Simulation summary

Q: What does PET-OMat-S (machine-learned potential) give for the Sn2GeSi(100) surface (Ama2, orthorhombic) (film thickness: 8.5 Å, termination: H)?
A: The surface energy referenced to the bulk and molecular H2 is 0.134 J m-2.

Task: estimate the DFT (PBEsol) result for the SnGe2(001) surface (C2/m, monoclinic) (film thickness: 8.2 Å, termination: H).
Answer: surface energy referenced to the bulk and molecular H2 0.344 J m-2

Task: estimate the MACE-MPA-0 (machine-learned potential) result for the Ge3Si(110) surface (I-42d, tetragonal) (film thickness: 7.9 Å, termination: H).
Answer: surface energy referenced to the bulk and molecular H2 0.248 J m-2

Task: estimate the SevenNet-0 (machine-learned potential) result for the SnSiGe2(110) surface (Imm2, orthorhombic) (film thickness: 11.8 Å, termination: H).
Answer: surface energy referenced to the bulk and molecular H2 0.147 J m-2

Q: What does DFT (LDA) give for the Sn2GeSi2(110) surface (C2/m, monoclinic) (film thickness: 8.2 Å, termination: H) (remark: doubtful: it includes the strain energy of another functional's geometry)?
A: The surface energy referenced to the bulk and molecular H2 is 0.130 J m-2.

Q: What does hybrid DFT (HSE06) give for the SnGe4(101) surface (I4_1/a, tetragonal) (film thickness: 9.9 Å, termination: H) (remark: doubtful: it includes the strain energy of another functional's geometry)?
A: The surface energy referenced to the bulk and molecular H2 is 0.386 J m-2.

Task: estimate the DFT (LDA) result for the Sn3GeSi2(010) surface (Cm, monoclinic) (film thickness: 8.5 Å, termination: H) (remark: doubtful: it includes the strain energy of another functional's geometry).
Answer: surface energy referenced to the bulk and molecular H2 0.117 J m-2

Task: estimate the r²SCAN+D3(BJ) result for the Sn2SiGe3(100) surface (I-4m2, tetragonal) (film thickness: 8.4 Å, termination: H) (remark: doubtful: it includes the strain energy of another functional's geometry).
Answer: surface energy referenced to the bulk and molecular H2 0.418 J m-2

Task: estimate the SCAN result for the (010) surface of Ge5Si (P21/m) (6.0 Å film, hydrogen-capped) (remark: doubtful: it includes the strain energy of another functional's geometry).
Answer: surface energy referenced to the bulk and molecular H2 0.320 J m-2

Task: estimate the r²SCAN+SOC result for the SiSn(001) surface (Fmmm, orthorhombic) (film thickness: 21.9 Å, termination: H) (remark: doubtful: it includes the strain energy of another functional's geometry).
Answer: surface energy referenced to the bulk and molecular H2 0.820 J m-2

Q: What does PET-OMAD-S (machine-learned potential) give for the SnGe5(001) surface (P2_1/m, monoclinic) (film thickness: 10.1 Å, termination: H)?
A: The surface energy referenced to the bulk and molecular H2 is 0.287 J m-2.

Task: estimate the DFT (r2SCAN) result for the (010) surface of GeSi2 (P21/m) (7.8 Å film, hydrogen-capped).
Answer: surface energy referenced to the bulk and molecular H2 0.195 J m-2

Task: estimate the DFT (LDA) result for the (100) surface of Ge2Si (C2) (8.3 Å film, hydrogen-capped) (remark: doubtful: it includes the strain energy of another functional's geometry).
Answer: surface energy referenced to the bulk and molecular H2 0.088 J m-2

Task: estimate the hybrid DFT (HSE06) result for the Ge3Si2C(100) surface (I-4m2, tetragonal) (film thickness: 3.7 Å, termination: H) (remark: doubtful: it includes the strain energy of another functional's geometry).
Answer: surface energy referenced to the bulk and molecular H2 -0.181 J m-2

Task: estimate the DFT (r2SCAN) result for the (100) surface of SnGe4Si (I-4m2) (8.2 Å film, hydrogen-capped).
Answer: surface energy referenced to the bulk and molecular H2 0.304 J m-2

Task: estimate the DFT (PBEsol) result for the (010) surface of Sn3Ge2Si (Cm) (4.3 Å film, hydrogen-capped).
Answer: surface energy referenced to the bulk and molecular H2 0.370 J m-2

Q: What does DFT (r2SCAN) give for the (101) surface of Ge4Si (I41/amd) (11.8 Å film, hydrogen-capped)?
A: The surface energy referenced to the bulk and molecular H2 is 0.298 J m-2.

Q: What does r²SCAN+rVV10 give for the GeSi5(010) surface (P2_1/m, monoclinic) (film thickness: 7.7 Å, termination: H) (remark: doubtful: it includes the strain energy of another functional's geometry)?
A: The surface energy referenced to the bulk and molecular H2 is 0.267 J m-2.

Q: What does DFT (PBEsol) give for the elemental silicon(010) surface (C2/m, monoclinic) (film thickness: 7.7 Å, termination: H)?
A: The surface energy referenced to the bulk and molecular H2 is 0.168 J m-2.

Q: What does MACE-MPA-0 (machine-learned potential) give for the SnGe2Si2(001) surface (C2/m, monoclinic) (film thickness: 11.0 Å, termination: H)?
A: The surface energy referenced to the bulk and molecular H2 is 0.388 J m-2.

Task: estimate the DFT (r2SCAN) result for the SiGe(100) surface (Pnnm, orthorhombic) (film thickness: 11.1 Å, termination: H) (remark: doubtful: the cell's symmetry or starting geometry may have kept it from a lower structure).
Answer: surface energy referenced to the bulk and molecular H2 0.571 J m-2

Task: estimate the BLYP result for the Si3Ge2Sn(010) surface (Cm, monoclinic) (film thickness: 8.0 Å, termination: H) (remark: doubtful: it includes the strain energy of another functional's geometry).
Answer: surface energy referenced to the bulk and molecular H2 0.116 J m-2

Q: What does optB88-vdW give for the SnGe(10-11) surface (P6_3/mmc, hexagonal) (film thickness: 10.9 Å, termination: H) (remark: doubtful: it includes the strain energy of another functional's geometry)?
A: The surface energy referenced to the bulk and molecular H2 is 0.546 J m-2.

Task: estimate the DFT (PBEsol) result for the SnGe3(100) surface (P2/m, monoclinic) (film thickness: 13.6 Å, termination: H) (remark: doubtful: a label or description may not fit the structure that was computed).
Answer: surface energy referenced to the bulk and molecular H2 0.296 J m-2

Task: estimate the r²SCAN+SOC result for the Si2GeSn(010) surface (Fmm2, orthorhombic) (film thickness: 14.5 Å, termination: H) (remark: doubtful: it includes the strain energy of another functional's geometry).
Answer: surface energy referenced to the bulk and molecular H2 0.303 J m-2

Q: What does DFT (PBEsol) give for the (100) surface of Ge2Si5 (C2/m) (15.7 Å film, hydrogen-capped)?
A: The surface energy referenced to the bulk and molecular H2 is 0.382 J m-2.

Q: What does LAK give for the Ge2Si3(001) surface (C2/c, monoclinic) (film thickness: 9.3 Å, termination: H) (remark: doubtful: it includes the strain energy of another functional's geometry)?
A: The surface energy referenced to the bulk and molecular H2 is 0.182 J m-2.

Task: estimate the r²SCAN+rVV10 result for the alpha-elemental tin(311) surface (Fd-3m, cubic) (film thickness: 7.9 Å, termination: H) (remark: doubtful: it includes the strain energy of another functional's geometry).
Answer: surface energy referenced to the bulk and molecular H2 0.684 J m-2

Q: What does DFT (LDA) give for the germanium(101) surface (P4_2/mnm, tetragonal) (film thickness: 9.7 Å, termination: H) (remark: doubtful: it includes the strain energy of another functional's geometry)?
A: The surface energy referenced to the bulk and molecular H2 is 0.165 J m-2.

Q: What does LAK give for the SnSi2Ge3(110) surface (C2/m, monoclinic) (film thickness: 7.9 Å, termination: H) (remark: doubtful: it includes the strain energy of another functional's geometry)?
A: The surface energy referenced to the bulk and molecular H2 is 0.155 J m-2.

Task: estimate the r²SCAN+rVV10 result for the Sn2Si5(100) surface (C2/m, monoclinic) (film thickness: 16.4 Å, termination: H).
Answer: surface energy referenced to the bulk and molecular H2 0.502 J m-2

Q: What does DFT (LDA) give for the Sn3Ge4(001) surface (C2/m, monoclinic) (film thickness: 12.8 Å, termination: H) (remark: doubtful: it includes the strain energy of another functional's geometry)?
A: The surface energy referenced to the bulk and molecular H2 is 0.224 J m-2.